Calculated properties

Within HSE06-D3(BJ)//r²SCAN+rVV10, the etch step (*Si)SiF3 + HF(g) → *SiH + SiF4(g) (HF breaking the last Si-Si back bond; once the site has reacted with 2 HF) on Si(111) with one H on each top Si atom (1.15 nm^2 surface supercell) (remark: r2SCAN+rVV10 missed its lab check on barriers) is found to have a forward activation barrier starting from the adsorbed reactant of 1.75 eV, an energy of the transition state relative to the isolated reactants of 1.54 eV and an E_a,rev (from the adsorbed products) of 3.40 eV.